Simulation summary

At the r2SCAN+rVV10 level, Ga$_2$GeS (I$\bar{4}$2d, No. 122) shows a D$_{calc}$ of 4.65 g cm⁻³, an energy above the convex hull of competing phases of 15 meV/atom and an E$_{coh}$ of 3.67 eV atom⁻¹. At the r²SCAN level, Mo$_2$Ta$_6$LaC$_8$ (P$\bar{1}$, No. 2) shows a D$_{calc}$ of 10.25 g cm⁻³, an energy above the convex hull of competing phases of 275 meV/atom, an E$_{coh}$ of 7.57 eV atom⁻¹ and a Fermi-level density of states of 0.37 per eV per atom. At the r²SCAN level, RuAlO$_4$ (P2$_1$/c, No. 14) shows a D$_{calc}$ of 5.43 g cm⁻³, an energy above the convex hull of competing phases of 7 meV/atom and an E$_{coh}$ of 5.53 eV atom⁻¹. At the r²SCAN level, IrNiSi$_4$ (Aea2, No. 41) shows a D$_{calc}$ of 7.34 g cm⁻³, an energy above the convex hull of competing phases of 55 meV/atom, an E$_{coh}$ of 5.50 eV atom⁻¹ and a Fermi-level density of states of 0.15 per eV per atom. According to r2SCAN+D4, Y2C electride (R-3m) has a D$_{calc}$ of 4.57 g cm⁻³, an energy above the convex hull of competing phases of -63 meV/atom and a Fermi-level density of states of 0.41 per eV per atom. According to r2SCAN+rVV10, BiS$_2$ (C2/m, No. 12) has a D$_{calc}$ of 6.29 g cm⁻³, an energy above the convex hull of competing phases of 11 meV/atom and an E$_{coh}$ of 3.27 eV atom⁻¹. According to r2SCAN+rVV10, CuSbN$_2$F$_6$ (Pnma, No. 62) has a D$_{calc}$ of 3.64 g cm⁻³, an energy above the convex hull of competing phases of 34 meV/atom and an E$_{coh}$ of 3.97 eV atom⁻¹. According to r²SCAN, Pd$_2$Zr$_3$LiN (Fd$\bar{3}$m, No. 227) has a D$_{calc}$ of 7.62 g cm⁻³, an energy above the convex hull of competing phases of 22 meV/atom, an E$_{coh}$ of 5.46 eV atom⁻¹ and a Fermi-level density of states of 0.48 per eV per atom. At the r²SCAN level, RbB3O5 (P212121) shows a D$_{calc}$ of 2.92 g cm⁻³ and an E$_{coh}$ of 6.31 eV atom⁻¹. According to GGA-PBEsol, PbZrScYB$_3$N (P$\bar{6}$m2, No. 187) has a D$_{calc}$ of 7.21 g cm⁻³, an energy above the convex hull of competing phases of 114 meV/atom and a Fermi-level density of states of 0.21 per eV per atom. At the r2SCAN+rVV10 level, Zr$_6$RbCl$_7$ (P3, No. 143) shows a D$_{calc}$ of 4.04 g cm⁻³, an energy above the convex hull of competing phases of 55 meV/atom, an E$_{coh}$ of 4.91 eV atom⁻¹ and a Fermi-level density of states of 0.21 per eV per atom. According to r²SCAN, SnMgK$_2$ (P6$_3$/mmc, No. 194) has a D$_{calc}$ of 2.52 g cm⁻³, an energy above the convex hull of competing phases of 13 meV/atom and an E$_{coh}$ of 1.90 eV atom⁻¹. According to r2SCAN+rVV10, Hf$_2$InAsTe$_2$ (P$\bar{3}$m1, No. 164) has a D$_{calc}$ of 8.68 g cm⁻³, an E$_{coh}$ of 4.82 eV atom⁻¹ and a Fermi-level density of states of 0.295 per eV per atom. At the r²SCAN level, MgSrPI (P3m1, No. 156) shows a D$_{calc}$ of 3.62 g cm⁻³, an energy above the convex hull of competing phases of 118 meV/atom and an E$_{coh}$ of 3.37 eV atom⁻¹. At the r2SCAN+U level, LaCeAl2O6 (R32) shows a D$_{calc}$ of 6.58 g cm⁻³ and an energy above the convex hull of competing phases of 0 meV/atom. At the r²SCAN level, NiMgP (Pnma, No. 62) shows a D$_{calc}$ of 4.70 g cm⁻³, an E$_{coh}$ of 3.90 eV atom⁻¹ and a Fermi-level density of states of 0.425 per eV per atom. According to r²SCAN, MnMoO4 (Cmcm) has a D$_{calc}$ of 4.30 g cm⁻³, an energy above the convex hull of competing phases of 25 meV/atom and an E$_{coh}$ of 5.50 eV atom⁻¹. Experimentally, MnMoO4 (α, C2/m) has a density of 4.05 g/cm³ (297 K, pycnometry). At the r²SCAN level, AgPt$_5$ (Pmmn, No. 59) shows a D$_{calc}$ of 19.26 g cm⁻³, an energy above the convex hull of competing phases of 33 meV/atom, an E$_{coh}$ of 5.21 eV atom⁻¹ and a Fermi-level density of states of 1.42 per eV per atom. At the r2SCAN+rVV10 level, Cs$_2$Sb$_3$As$_3$Te (P2$_1$/c, No. 14) shows a D$_{calc}$ of 4.56 g cm⁻³, an energy above the convex hull of competing phases of 100 meV/atom and an E$_{coh}$ of 2.75 eV atom⁻¹. According to r²SCAN, Mg3Zn5Pt4O16 (Cm) has a D$_{calc}$ of 7.69 g cm⁻³, an energy above the convex hull of competing phases of 20 meV/atom and an E$_{coh}$ of 4.40 eV atom⁻¹. At the r2SCAN+rVV10 level, monoclinic InSe (C2/m, No. 12) shows a D$_{calc}$ of 6.04 g cm⁻³, an energy above the convex hull of competing phases of 14 meV/atom and an E$_{coh}$ of 3.31 eV atom⁻¹. Experiment gives InSe (rhombohedral, R3m) a density of 5.53 g/cm³. According to r²SCAN, OsSc$_6$NaBr$_{12}$ (R$\bar{3}$, No. 148) has a D$_{calc}$ of 4.28 g cm⁻³, an energy above the convex hull of competing phases of 23 meV/atom and an E$_{coh}$ of 4.18 eV atom⁻¹. At the r²SCAN level, Pt$_3$RhBa$_4$Si$_3$Sb (R3, No. 146) shows a D$_{calc}$ of 7.69 g cm⁻³, an energy above the convex hull of competing phases of 52 meV/atom, an E$_{coh}$ of 4.96 eV atom⁻¹ and a Fermi-level density of states of 0.22 per eV per atom. At the r²SCAN level, TiZrCs$_4$As$_4$ (I$\bar{4}$, No. 82) shows a D$_{calc}$ of 4.45 g cm⁻³ and an E$_{coh}$ of 3.20 eV atom⁻¹.